Relaxed structures from a DFT study of Nb on Hf's site next to S on O's site in HfO2 (P21/c)

They can include metastable forms and reference structures, such as a clean host or a free molecule. Learned potentials proposed many of the starting structures, and made any amorphous part.

A periodic cell (Hf47NbO95S, charge +1), relaxed in HSE06:
144
Lattice="-4.2463 10.3485 -5.2284 4.2463 10.3485 5.2284 11.134 -5.1742 -5.2284" pbc="T T T"
Hf 7.779 7.6 -8.96
O 6.246 6.337 -7.932
O 6.653 9.15 -7.777
O 6.672 3.892 -7.651
O 8.512 1.726 -7.018
O 3.414 6.868 -7.043
Hf 5.139 7.956 -6.767
Hf 5.045 2.739 -6.749
Hf 0 7.991 -6.75
S 8.242 7.224 -6.47
Hf 7.332 0.199 -6.31
Hf 2.217 5.384 -6.317
Hf 2.219 10.542 -6.306
Hf 7.38 10.571 -6.333
Nb 7.18 5.179 -6.242
O 8.906 4.352 -6.068
O 9.233 9.667 -6.111
O 9.063 -0.864 -6.036
O 3.923 4.268 -6.008
O 3.933 9.446 -6.041
O -1.202 9.482 -6
O 5.716 6.395 -5.356
O 5.785 11.669 -5.351
O 10.886 -3.825 -5.328
O 5.76 1.327 -5.332
O 10.892 1.335 -5.344
O 0.651 6.512 -5.34
O 10.924 6.529 -5.325
O 0.645 11.672 -5.327
O 10.934 11.715 -5.325
O 6.225 3.814 -5.096
O 1.117 9.023 -5.109
O 6.227 8.995 -5.128
O 8.049 0.828 -4.404
O 2.937 6.036 -4.41
O -2.186 11.236 -4.358
O 2.967 11.209 -4.431
O 8.072 11.192 -4.416
O 7.889 5.772 -4.241
Hf 4.686 10.112 -4.151
Hf 9.808 10.152 -4.155
Hf 9.774 15.302 -4.152
Hf 9.793 -0.202 -4.144
Hf 4.632 4.954 -4.097
Hf 9.757 4.968 -4.11
Hf -0.454 10.154 -4.128
Hf 6.905 2.339 -3.662
Hf 12.014 2.391 -3.708
Hf 6.926 7.511 -3.74
Hf 12.04 7.543 -3.684
Hf 1.771 7.557 -3.698
Hf 1.81 12.721 -3.727
Hf 6.88 12.711 -3.717
Hf 12.039 12.711 -3.695
O 8.666 3.365 -3.453
O 8.652 8.584 -3.487
O 8.644 -1.756 -3.428
O 3.477 3.442 -3.389
O 3.487 8.633 -3.415
O -1.645 8.652 -3.393
O -1.585 13.78 -3.39
O 3.524 13.795 -3.436
O 8.631 13.777 -3.421
O 5.324 1.237 -2.71
O 10.465 1.272 -2.731
O 5.313 6.43 -2.729
O 10.434 6.426 -2.733
O 0.183 6.459 -2.715
O 0.207 11.646 -2.708
O 5.318 11.593 -2.735
O 10.455 11.603 -2.725
O 5.331 16.776 -2.726
O 5.816 -1.267 -2.5
O 0.682 3.936 -2.5
O 5.8 3.905 -2.497
O 10.923 3.939 -2.515
O 0.67 9.115 -2.499
O 5.814 9.076 -2.517
O 10.932 9.092 -2.508
O 0.785 14.338 -2.533
O 5.82 14.262 -2.505
O 2.503 1.708 -1.786
O 7.641 1.71 -1.793
O 12.738 1.774 -1.804
O 2.511 6.893 -1.81
O 7.623 6.927 -1.809
O 12.759 6.897 -1.808
O 7.612 12.04 -1.826
O 2.507 12.085 -1.806
O 2.533 17.265 -1.82
Hf -0.893 2.808 -1.532
Hf 4.231 2.792 -1.509
Hf 9.373 2.787 -1.531
Hf -0.897 7.966 -1.541
Hf 4.24 7.969 -1.535
Hf 9.353 7.977 -1.536
Hf 4.243 13.152 -1.527
Hf -0.652 13.256 -1.498
Hf 1.324 0.216 -1.061
Hf 1.337 5.398 -1.082
Hf 6.469 5.391 -1.102
Hf 11.579 5.39 -1.092
Hf 6.438 10.539 -1.09
Hf 1.348 10.567 -1.076
Hf 1.381 15.796 -1.082
O 3.049 4.303 -0.788
O 8.195 4.316 -0.834
O 13.312 4.322 -0.815
O 3.049 9.471 -0.798
O 8.184 9.488 -0.821
O 3.081 14.675 -0.806
O 4.889 6.502 -0.115
O 10.014 6.511 -0.12
O 4.88 11.674 -0.114
O 5.371 3.838 0.103
O 10.498 3.838 0.104
O 0.248 3.851 0.106
O 0.146 9.03 0.084
O 5.366 9.014 0.111
O 10.488 9.013 0.11
O 0.323 14.22 0.119
O 5.374 14.181 0.117
O 0.232 19.383 0.153
O 2.066 6.046 0.818
O 7.203 6.046 0.796
O 12.317 6.032 0.8
O 2.079 11.211 0.814
O 7.198 11.221 0.795
O 2.108 16.424 0.81
Hf 3.799 4.974 1.081
Hf 8.926 4.967 1.076
Hf 3.796 10.134 1.093
Hf 8.915 10.132 1.083
Hf 3.814 15.307 1.088
Hf 11.148 7.546 1.53
Hf 6.025 7.551 1.52
Hf 6.014 12.708 1.536
O 2.607 8.637 1.804
O 7.738 8.646 1.817
O 2.623 13.809 1.809
O 4.448 6.457 2.504
O 4.442 11.609 2.511
O 4.925 9.106 2.743
Hf 3.353 7.983 3.699

A periodic cell (Hf47NbO95S, net moment 1 μB), relaxed in HSE06:
144
Lattice="-4.2463 10.3485 -5.2284 4.2463 10.3485 5.2284 11.134 -5.1742 -5.2284" pbc="T T T"
Hf 7.777 7.563 -8.916
O 6.143 6.44 -7.948
O 6.649 3.98 -7.738
O 6.649 9.135 -7.749
O 8.563 1.71 -7.049
O 3.376 6.907 -7.035
O 8.328 7.122 -6.954
Hf 5.116 2.821 -6.763
Hf 5.087 8.019 -6.756
Hf -0.019 7.985 -6.744
S 9.274 4.669 -6.572
Hf 7.343 0.221 -6.317
Hf 2.21 5.386 -6.326
Nb 7.138 5.524 -6.332
Hf 2.2 10.572 -6.317
Hf 7.341 10.576 -6.319
O 9.094 9.548 -6.05
O 9.064 -0.875 -6.04
O 3.926 4.303 -6.031
O -1.167 9.525 -6.048
O 3.926 9.502 -6.034
O 10.944 1.264 -5.353
O 0.641 6.498 -5.358
O 5.765 11.695 -5.353
O 10.889 -3.849 -5.328
O 5.775 1.354 -5.341
O 5.64 6.568 -5.277
O 10.929 6.573 -5.291
O 0.635 11.669 -5.327
O 10.905 11.696 -5.332
O 6.238 3.884 -5.128
O 1.138 9.019 -5.128
O 6.252 9.044 -5.122
O 7.99 6.008 -4.472
O 8.091 0.888 -4.442
O 2.938 6.014 -4.425
O -2.205 11.172 -4.356
O 2.961 11.227 -4.435
O 8.074 11.222 -4.42
Hf 9.792 15.3 -4.151
Hf 9.797 -0.216 -4.149
Hf 4.661 4.955 -4.127
Hf 9.806 5.005 -4.118
Hf -0.474 10.096 -4.097
Hf 4.676 10.145 -4.144
Hf 9.804 10.153 -4.139
Hf 6.903 2.391 -3.718
Hf 12.045 2.364 -3.701
Hf 1.807 7.55 -3.737
Hf 6.879 7.564 -3.693
Hf 12.035 7.56 -3.7
Hf 1.769 12.705 -3.69
Hf 6.896 12.725 -3.702
Hf 12.069 12.711 -3.721
O -1.468 8.38 -3.633
O 8.629 3.481 -3.476
O 8.598 -1.703 -3.422
O 3.488 3.447 -3.404
O 3.526 8.612 -3.435
O 8.625 8.622 -3.44
O -1.619 13.774 -3.433
O 3.491 13.802 -3.417
O 8.608 13.805 -3.423
O 0.273 6.347 -2.764
O 5.329 1.258 -2.73
O 10.454 1.28 -2.747
O 5.325 6.42 -2.7
O 10.44 6.439 -2.726
O 0.217 11.604 -2.716
O 5.329 11.601 -2.729
O 10.476 11.619 -2.719
O 5.32 16.776 -2.736
O 5.802 -1.25 -2.506
O 0.691 3.882 -2.495
O 5.811 3.911 -2.503
O 10.933 3.935 -2.502
O 0.76 9.036 -2.521
O 5.811 9.092 -2.496
O 10.932 9.099 -2.5
O 0.666 14.258 -2.491
O 5.803 14.263 -2.506
O 2.507 1.723 -1.787
O 7.643 1.727 -1.837
O 12.761 1.737 -1.803
O 2.519 6.877 -1.809
O 7.647 6.884 -1.828
O 12.76 6.89 -1.808
O 2.519 12.035 -1.808
O 7.643 12.065 -1.811
O 2.506 17.248 -1.789
Hf -0.742 7.757 -1.615
Hf -0.889 2.785 -1.522
Hf 4.251 2.776 -1.523
Hf 9.364 2.807 -1.545
Hf 4.229 7.97 -1.518
Hf 9.357 7.982 -1.532
Hf 4.231 13.131 -1.536
Hf -0.932 13.155 -1.512
Hf 1.338 0.207 -1.072
Hf 1.395 5.326 -1.084
Hf 6.458 5.387 -1.085
Hf 11.584 5.39 -1.08
Hf 1.302 10.543 -1.079
Hf 6.463 10.565 -1.083
Hf 1.326 15.723 -1.083
O 3.091 4.285 -0.791
O 8.185 4.307 -0.818
O 13.308 4.303 -0.804
O 3.042 9.468 -0.803
O 8.18 9.477 -0.804
O 3.054 14.638 -0.822
O 4.886 6.499 -0.099
O 10.01 6.515 -0.119
O 4.888 11.667 -0.111
O 0.246 3.826 0.113
O 5.385 3.833 0.119
O 10.49 3.847 0.109
O 0.229 8.976 0.13
O 5.365 9.009 0.116
O 10.494 9.029 0.108
O 0.229 14.209 0.116
O 5.366 14.169 0.105
O 0.25 19.362 0.119
O 2.093 6.02 0.816
O 7.2 6.047 0.802
O 12.317 6.044 0.807
O 2.064 11.2 0.81
O 7.203 11.213 0.808
O 2.037 16.301 0.821
Hf 3.819 4.95 1.104
Hf 8.915 4.955 1.084
Hf 3.789 10.131 1.084
Hf 8.922 10.132 1.089
Hf 3.797 15.269 1.056
Hf 6.022 7.548 1.538
Hf 11.133 7.548 1.526
Hf 6.019 12.709 1.538
O 2.626 8.62 1.812
O 7.742 8.629 1.811
O 2.64 13.773 1.802
O 4.45 6.424 2.511
O 4.448 11.588 2.51
O 4.932 9.09 2.736
Hf 3.361 7.977 3.705

A periodic cell (Hf47NbO95S, charge -1, net moment 2 μB), relaxed in HSE06:
144
Lattice="-4.2463 10.3485 -5.2284 4.2463 10.3485 5.2284 11.134 -5.1742 -5.2284" pbc="T T T"
Hf 7.777 7.543 -8.895
O 6.101 6.483 -7.993
O 6.642 3.899 -7.787
O 6.647 9.146 -7.748
O 8.561 1.711 -7.047
O 3.364 6.908 -7.032
O 8.345 7.167 -6.953
Hf 5.122 2.832 -6.767
Hf 5.104 7.995 -6.755
Hf -0.021 7.986 -6.742
S 9.288 4.686 -6.593
Hf 7.343 0.22 -6.32
Hf 2.207 5.385 -6.322
Nb 7.121 5.513 -6.312
Hf 2.206 10.567 -6.314
Hf 7.34 10.579 -6.32
O -1.162 9.529 -6.052
O 9.107 9.577 -6.056
O 9.066 -0.879 -6.039
O 3.905 4.294 -6.022
O 3.93 9.496 -6.032
O 10.939 1.268 -5.351
O 0.633 6.499 -5.358
O 5.762 11.697 -5.356
O 10.896 -3.858 -5.343
O 5.772 1.332 -5.346
O 10.938 6.581 -5.29
O 0.64 11.67 -5.329
O 10.904 11.709 -5.327
O 5.58 6.6 -5.238
O 6.21 3.839 -5.119
O 1.139 9.017 -5.129
O 6.268 9.053 -5.121
O 8.09 0.885 -4.444
O 2.92 5.999 -4.413
O 8.013 6.033 -4.421
O -2.197 11.173 -4.365
O 2.962 11.223 -4.432
O 8.076 11.234 -4.422
Hf 9.797 -0.222 -4.144
Hf 4.667 4.96 -4.136
Hf 9.79 5.012 -4.13
Hf -0.479 10.092 -4.089
Hf 4.678 10.138 -4.149
Hf 9.803 10.154 -4.136
Hf 9.802 15.305 -4.138
Hf 6.897 2.383 -3.722
Hf 12.04 2.369 -3.702
Hf 1.804 7.546 -3.735
Hf 6.877 7.557 -3.695
Hf 12.034 7.561 -3.699
O -1.463 8.365 -3.65
Hf 1.767 12.705 -3.691
Hf 6.893 12.728 -3.7
Hf 12.055 12.729 -3.714
O 8.628 3.473 -3.482
O 8.583 -1.69 -3.419
O 3.487 3.449 -3.399
O 3.526 8.607 -3.435
O 8.622 8.637 -3.431
O -1.611 13.78 -3.444
O 3.491 13.799 -3.421
O 8.576 13.833 -3.413
O 0.272 6.346 -2.761
O 5.327 1.258 -2.731
O 10.451 1.284 -2.747
O 5.322 6.417 -2.681
O 10.443 6.441 -2.724
O 0.224 11.607 -2.72
O 5.325 11.602 -2.732
O 10.471 11.599 -2.717
O 5.312 16.777 -2.738
O 5.797 -1.248 -2.505
O 0.691 3.882 -2.49
O 5.812 3.912 -2.499
O 10.931 3.935 -2.502
O 0.771 9.034 -2.526
O 5.805 9.097 -2.496
O 10.938 9.09 -2.496
O 0.674 14.265 -2.493
O 5.793 14.266 -2.504
O 2.51 1.726 -1.788
O 7.642 1.727 -1.833
O 12.758 1.748 -1.803
O 2.516 6.88 -1.803
O 7.636 6.9 -1.807
O 12.766 6.884 -1.81
O 2.518 12.036 -1.807
O 7.642 12.06 -1.816
O 2.501 17.252 -1.785
Hf -0.749 7.772 -1.615
Hf -0.884 2.782 -1.518
Hf 4.251 2.781 -1.524
Hf 9.362 2.809 -1.549
Hf 4.228 7.971 -1.518
Hf 9.356 7.982 -1.532
Hf 4.226 13.131 -1.537
Hf -0.946 13.157 -1.516
Hf 1.341 0.209 -1.077
Hf 1.389 5.329 -1.079
Hf 6.454 5.39 -1.083
Hf 11.584 5.39 -1.079
Hf 1.291 10.542 -1.079
Hf 6.465 10.568 -1.088
Hf 1.32 15.725 -1.075
O 3.092 4.292 -0.793
O 8.183 4.312 -0.823
O 13.306 4.303 -0.797
O 3.043 9.473 -0.806
O 8.178 9.478 -0.801
O 3.051 14.641 -0.825
O 4.884 6.504 -0.091
O 10.004 6.511 -0.119
O 4.89 11.668 -0.116
O 0.245 3.82 0.119
O 5.384 3.836 0.119
O 10.483 3.848 0.108
O 0.245 8.976 0.128
O 5.365 9.009 0.114
O 10.491 9.022 0.108
O 0.229 14.215 0.123
O 5.356 14.168 0.107
O 0.257 19.37 0.101
O 2.091 6.024 0.819
O 7.194 6.041 0.81
O 12.312 6.047 0.802
O 2.068 11.202 0.808
O 7.202 11.214 0.809
O 2.03 16.291 0.828
Hf 3.818 4.951 1.107
Hf 8.914 4.957 1.084
Hf 3.789 10.134 1.078
Hf 8.923 10.132 1.086
Hf 3.789 15.274 1.059
Hf 6.018 7.549 1.54
Hf 11.136 7.546 1.529
Hf 6.022 12.715 1.537
O 2.627 8.625 1.811
O 7.739 8.628 1.81
O 2.644 13.768 1.802
O 4.445 6.428 2.516
O 4.453 11.589 2.502
O 4.933 9.093 2.729
Hf 3.359 7.983 3.705

A periodic cell (Hf47NbO95S, charge +1), relaxed in DD-r2SCAN (22% exact exchange):
144
Lattice="-4.2408 10.328 -5.2028 4.2408 10.328 5.2028 11.0645 -5.164 -5.2028" pbc="T T T"
Hf 7.71 7.584 -8.917
O 6.183 6.32 -7.887
O 6.6 9.13 -7.743
O 6.619 3.882 -7.623
O 8.431 1.739 -6.964
O 3.359 6.871 -6.99
Hf 5.09 7.936 -6.733
Hf -0.021 7.968 -6.716
S 8.176 7.215 -6.422
Hf 7.273 0.192 -6.279
Hf 2.182 5.367 -6.286
Hf 2.184 10.516 -6.277
Hf 7.32 10.543 -6.302
Nb 7.125 5.165 -6.215
O 8.856 4.356 -6.05
O 9.177 9.657 -6.096
O 9.012 -0.845 -6.024
O 3.897 4.277 -5.997
O 3.905 9.445 -6.031
O -1.205 9.478 -5.987
O 10.808 -3.82 -5.296
O 5.707 1.323 -5.301
O 10.813 1.33 -5.312
O 5.664 6.384 -5.323
O 0.622 6.498 -5.308
O 10.848 6.512 -5.294
O 0.616 11.648 -5.297
O 5.731 11.644 -5.32
O 10.855 11.689 -5.294
O 6.18 3.799 -5.077
O 1.099 9 -5.089
O 6.18 8.977 -5.106
O 7.978 0.801 -4.362
O 2.89 5.999 -4.369
O 8.003 11.147 -4.378
O 2.921 11.163 -4.392
O -2.204 11.193 -4.322
O 7.824 5.744 -4.2
Hf 9.731 -0.202 -4.122
Hf 4.594 4.943 -4.076
Hf 9.695 4.959 -4.089
Hf -0.466 10.133 -4.107
Hf 4.648 10.093 -4.13
Hf 9.747 10.13 -4.135
Hf 9.712 15.271 -4.131
Hf 11.94 2.386 -3.69
Hf 1.746 7.542 -3.68
Hf 6.877 7.498 -3.723
Hf 11.967 7.527 -3.666
Hf 1.786 12.695 -3.711
Hf 6.831 12.685 -3.699
Hf 11.964 12.686 -3.676
Hf 6.857 2.335 -3.645
O 8.624 3.336 -3.455
O 8.609 8.549 -3.482
O 8.604 -1.778 -3.431
O 3.462 3.41 -3.392
O -1.639 8.614 -3.39
O 3.471 8.592 -3.416
O -1.58 13.733 -3.388
O 3.507 13.744 -3.437
O 8.588 13.726 -3.422
O 5.28 1.229 -2.692
O 10.397 1.262 -2.712
O 0.165 6.439 -2.696
O 5.27 6.412 -2.711
O 10.367 6.408 -2.713
O 0.191 11.615 -2.692
O 5.274 11.564 -2.716
O 10.386 11.574 -2.706
O 5.287 16.737 -2.708
O 5.783 -1.266 -2.493
O 0.674 3.925 -2.492
O 5.766 3.895 -2.49
O 10.864 3.93 -2.508
O 0.661 9.094 -2.49
O 5.782 9.055 -2.51
O 10.874 9.072 -2.5
O 5.787 14.232 -2.498
O 0.775 14.307 -2.526
O 2.468 1.721 -1.76
O 7.58 1.725 -1.767
O 12.653 1.786 -1.775
O 2.475 6.897 -1.783
O 7.564 6.928 -1.784
O 12.675 6.901 -1.78
O 7.551 12.034 -1.799
O 2.47 12.078 -1.779
O 2.497 17.247 -1.794
Hf -0.895 2.796 -1.523
Hf 4.203 2.78 -1.502
Hf 9.32 2.775 -1.523
Hf -0.9 7.944 -1.53
Hf 4.214 7.946 -1.527
Hf 9.301 7.955 -1.527
Hf 4.215 13.119 -1.519
Hf 9.24 13.055 -1.513
Hf -0.653 13.221 -1.493
Hf 1.309 0.208 -1.056
Hf 1.323 5.381 -1.077
Hf 6.43 5.373 -1.099
Hf 11.515 5.373 -1.086
Hf 1.334 10.538 -1.071
Hf 6.399 10.511 -1.086
Hf 1.366 15.757 -1.077
O 3.042 4.31 -0.802
O 8.164 4.324 -0.848
O 13.256 4.33 -0.829
O 3.044 9.469 -0.812
O 8.152 9.486 -0.834
O 3.073 14.661 -0.819
O 4.856 6.487 -0.11
O 9.956 6.496 -0.114
O 4.846 11.648 -0.108
O 0.25 3.837 0.1
O 5.348 3.826 0.097
O 10.449 3.825 0.098
O 0.15 9.007 0.081
O 5.343 8.989 0.106
O 10.44 8.989 0.105
O 5.351 14.147 0.111
O 0.324 14.185 0.114
O 0.234 19.338 0.147
O 2.04 6.01 0.832
O 7.154 6.011 0.808
O 12.24 5.995 0.815
O 2.054 11.164 0.829
O 7.148 11.175 0.809
O 2.083 16.368 0.823
Hf 3.781 4.964 1.076
Hf 8.884 4.957 1.071
Hf 3.779 10.112 1.089
Hf 8.872 10.112 1.079
Hf 3.797 15.276 1.084
Hf 5.995 7.535 1.512
Hf 11.093 7.53 1.521
Hf 5.983 12.682 1.528
O 2.61 8.595 1.778
O 7.717 8.604 1.791
O 2.626 13.758 1.783
O 4.425 6.438 2.497
O 4.418 11.579 2.504
O 4.912 9.084 2.724
Hf 3.345 7.959 3.682

A periodic cell (Hf47NbO95S, net moment 1 μB), relaxed in DD-r2SCAN (22% exact exchange):
144
Lattice="-4.2408 10.328 -5.2028 4.2408 10.328 5.2028 11.0645 -5.164 -5.2028" pbc="T T T"
Hf 7.707 7.555 -8.872
O 6.081 6.428 -7.905
O 6.594 3.972 -7.707
O 6.596 9.123 -7.716
O 8.485 1.733 -6.998
O 3.321 6.918 -6.982
O 8.253 7.129 -6.904
Hf 5.067 2.813 -6.73
Hf -0.042 7.97 -6.707
Hf 5.04 8.005 -6.722
S 9.218 4.676 -6.561
Hf 7.284 0.222 -6.287
Hf 2.176 5.377 -6.295
Nb 7.081 5.509 -6.299
Hf 2.165 10.552 -6.285
Hf 7.283 10.555 -6.288
O 9.014 -0.847 -6.029
O 3.901 4.32 -6.02
O -1.17 9.53 -6.034
O 3.9 9.507 -6.021
O 9.044 9.554 -6.04
O 10.81 -3.835 -5.297
O 10.865 1.269 -5.321
O 5.721 1.355 -5.31
O 0.614 6.491 -5.325
O 10.853 6.566 -5.26
O 0.606 11.651 -5.295
O 5.712 11.677 -5.321
O 10.827 11.68 -5.3
O 5.59 6.563 -5.246
O 6.192 3.875 -5.105
O 1.119 9.004 -5.107
O 6.209 9.028 -5.102
O 8.021 0.871 -4.404
O 2.893 5.985 -4.384
O 7.928 5.984 -4.435
O 2.917 11.189 -4.394
O 8.004 11.182 -4.381
O -2.223 11.141 -4.322
Hf 9.735 -0.208 -4.128
Hf 4.622 4.952 -4.104
Hf 9.745 5.001 -4.098
Hf -0.487 10.085 -4.074
Hf 4.639 10.132 -4.123
Hf 9.743 10.14 -4.118
Hf 9.729 15.277 -4.131
Hf 6.853 2.393 -3.699
Hf 11.97 2.367 -3.683
Hf 1.783 7.542 -3.719
Hf 6.831 7.556 -3.677
Hf 11.961 7.553 -3.681
Hf 1.746 12.689 -3.672
Hf 6.846 12.706 -3.685
Hf 11.996 12.696 -3.702
O -1.462 8.352 -3.635
O 8.585 3.461 -3.474
O 8.557 -1.716 -3.423
O 3.472 3.423 -3.406
O 3.509 8.58 -3.435
O 8.583 8.59 -3.441
O -1.611 13.731 -3.432
O 3.475 13.761 -3.415
O 8.566 13.76 -3.426
O 5.286 1.257 -2.711
O 10.385 1.279 -2.728
O 0.256 6.336 -2.744
O 5.282 6.409 -2.682
O 10.372 6.426 -2.707
O 0.204 11.588 -2.699
O 5.286 11.58 -2.71
O 10.408 11.597 -2.701
O 5.275 16.746 -2.716
O 5.769 -1.242 -2.497
O 0.682 3.881 -2.488
O 5.776 3.909 -2.493
O 10.875 3.933 -2.496
O 0.751 9.027 -2.512
O 5.778 9.08 -2.489
O 10.873 9.086 -2.493
O 0.659 14.237 -2.482
O 5.772 14.242 -2.499
O 2.472 1.744 -1.761
O 7.584 1.746 -1.81
O 12.675 1.759 -1.775
O 2.484 6.888 -1.781
O 7.588 6.893 -1.803
O 12.674 6.902 -1.78
O 2.487 12.037 -1.778
O 7.582 12.064 -1.784
O 2.47 17.239 -1.76
Hf -0.747 7.746 -1.603
Hf -0.891 2.78 -1.514
Hf 4.223 2.771 -1.513
Hf 9.312 2.802 -1.536
Hf 4.202 7.955 -1.51
Hf 9.305 7.967 -1.524
Hf -0.933 13.13 -1.504
Hf 4.205 13.108 -1.527
Hf 1.324 0.209 -1.067
Hf 1.38 5.317 -1.079
Hf 6.418 5.377 -1.079
Hf 11.519 5.381 -1.076
Hf 1.291 10.525 -1.074
Hf 6.423 10.544 -1.078
Hf 1.312 15.694 -1.076
O 3.086 4.303 -0.805
O 8.152 4.322 -0.83
O 13.252 4.321 -0.819
O 3.037 9.474 -0.816
O 8.148 9.481 -0.817
O 3.048 14.636 -0.834
O 4.852 6.493 -0.092
O 9.95 6.508 -0.112
O 4.854 11.651 -0.104
O 0.248 3.821 0.107
O 5.361 3.828 0.115
O 10.441 3.841 0.103
O 0.23 8.96 0.123
O 5.343 8.994 0.11
O 10.446 9.013 0.103
O 5.344 14.144 0.099
O 0.23 14.182 0.111
O 0.251 19.327 0.113
O 2.067 5.992 0.831
O 7.15 6.02 0.816
O 12.24 6.015 0.822
O 2.038 11.159 0.827
O 7.153 11.175 0.822
O 2.012 16.253 0.839
Hf 3.801 4.948 1.1
Hf 8.873 4.954 1.08
Hf 3.772 10.118 1.08
Hf 8.88 10.119 1.084
Hf 3.78 15.248 1.053
Hf 5.992 7.541 1.531
Hf 11.077 7.54 1.519
Hf 5.989 12.691 1.529
O 2.63 8.585 1.785
O 7.719 8.597 1.788
O 2.644 13.727 1.774
O 4.426 6.414 2.505
O 4.425 11.567 2.503
O 4.918 9.079 2.718
Hf 3.353 7.962 3.688

A periodic cell (Hf47NbO95S, charge -1, net moment 2 μB), relaxed in DD-r2SCAN (22% exact exchange):
144
Lattice="-4.2408 10.328 -5.2028 4.2408 10.328 5.2028 11.0645 -5.164 -5.2028" pbc="T T T"
Hf 7.709 7.536 -8.853
O 6.041 6.471 -7.951
O 6.586 3.893 -7.754
O 6.595 9.133 -7.716
O 8.486 1.732 -6.997
O 3.312 6.918 -6.98
O 8.272 7.173 -6.905
Hf 5.074 2.821 -6.734
Hf -0.042 7.971 -6.706
Hf 5.057 7.982 -6.722
S 9.235 4.69 -6.579
Hf 7.286 0.22 -6.291
Hf 2.174 5.375 -6.292
Nb 7.066 5.497 -6.28
Hf 2.171 10.547 -6.283
Hf 7.284 10.557 -6.291
O 9.017 -0.853 -6.029
O 3.881 4.31 -6.012
O -1.163 9.533 -6.038
O 3.903 9.501 -6.019
O 9.059 9.581 -6.047
O 10.819 -3.843 -5.313
O 5.719 1.332 -5.316
O 10.863 1.271 -5.319
O 0.608 6.491 -5.326
O 10.863 6.572 -5.259
O 0.611 11.651 -5.297
O 5.71 11.678 -5.324
O 10.828 11.692 -5.296
O 5.532 6.595 -5.21
O 6.161 3.827 -5.095
O 1.122 9.001 -5.107
O 6.226 9.036 -5.102
O 8.022 0.869 -4.407
O 2.878 5.971 -4.374
O 7.953 6.009 -4.378
O 2.919 11.185 -4.392
O 8.008 11.193 -4.384
O -2.212 11.141 -4.333
Hf 9.736 -0.214 -4.125
Hf 4.631 4.956 -4.113
Hf 9.732 5.008 -4.11
Hf -0.49 10.081 -4.066
Hf 4.643 10.124 -4.128
Hf 9.743 10.141 -4.116
Hf 9.74 15.281 -4.119
Hf 6.848 2.384 -3.703
Hf 11.968 2.371 -3.684
Hf 1.782 7.537 -3.719
Hf 6.83 7.549 -3.678
Hf 11.962 7.552 -3.681
O -1.455 8.337 -3.653
Hf 1.745 12.688 -3.673
Hf 6.844 12.708 -3.685
Hf 11.985 12.713 -3.697
O 8.586 3.452 -3.48
O 8.542 -1.701 -3.42
O 3.472 3.425 -3.401
O 3.51 8.574 -3.435
O 8.58 8.605 -3.431
O -1.601 13.735 -3.444
O 3.477 13.756 -3.42
O 8.535 13.785 -3.418
O 5.285 1.257 -2.712
O 10.384 1.282 -2.729
O 0.257 6.335 -2.742
O 5.28 6.406 -2.665
O 10.377 6.428 -2.705
O 0.212 11.59 -2.703
O 5.282 11.58 -2.714
O 10.405 11.577 -2.7
O 5.269 16.746 -2.718
O 5.765 -1.241 -2.497
O 0.684 3.88 -2.484
O 5.779 3.91 -2.489
O 10.874 3.933 -2.497
O 0.764 9.023 -2.518
O 5.773 9.084 -2.489
O 10.881 9.077 -2.49
O 0.668 14.243 -2.485
O 5.764 14.243 -2.497
O 2.476 1.747 -1.764
O 7.585 1.745 -1.806
O 12.673 1.769 -1.775
O 2.483 6.889 -1.776
O 7.577 6.91 -1.781
O 12.682 6.896 -1.782
O 2.487 12.037 -1.778
O 7.583 12.057 -1.791
O 2.467 17.242 -1.757
Hf -0.752 7.759 -1.603
Hf -0.885 2.777 -1.511
Hf 4.224 2.776 -1.514
Hf 9.311 2.804 -1.541
Hf 4.203 7.955 -1.51
Hf 9.305 7.966 -1.524
Hf -0.945 13.131 -1.509
Hf 4.202 13.107 -1.528
Hf 1.328 0.21 -1.073
Hf 1.375 5.319 -1.075
Hf 6.415 5.38 -1.078
Hf 11.521 5.381 -1.075
Hf 1.282 10.522 -1.075
Hf 6.425 10.546 -1.082
Hf 1.308 15.695 -1.07
O 3.088 4.309 -0.808
O 8.151 4.326 -0.835
O 13.251 4.319 -0.814
O 3.039 9.478 -0.82
O 8.147 9.481 -0.814
O 3.047 14.639 -0.838
O 4.852 6.497 -0.086
O 9.946 6.504 -0.113
O 4.858 11.65 -0.11
O 0.249 3.815 0.113
O 5.362 3.829 0.115
O 10.436 3.841 0.101
O 0.249 8.958 0.121
O 5.344 8.993 0.109
O 10.445 9.005 0.102
O 5.336 14.142 0.101
O 0.231 14.187 0.117
O 0.26 19.335 0.096
O 2.067 5.995 0.834
O 7.145 6.013 0.825
O 12.237 6.019 0.816
O 2.044 11.161 0.825
O 7.153 11.175 0.822
O 2.007 16.242 0.844
Hf 3.801 4.948 1.103
Hf 8.873 4.954 1.08
Hf 3.774 10.12 1.075
Hf 8.882 10.118 1.081
Hf 3.773 15.252 1.055
Hf 5.99 7.54 1.532
Hf 11.081 7.538 1.521
Hf 5.994 12.696 1.527
O 2.632 8.589 1.784
O 7.718 8.594 1.786
O 2.649 13.722 1.773
O 4.423 6.417 2.509
O 4.431 11.568 2.495
O 4.921 9.081 2.71
Hf 3.353 7.968 3.688
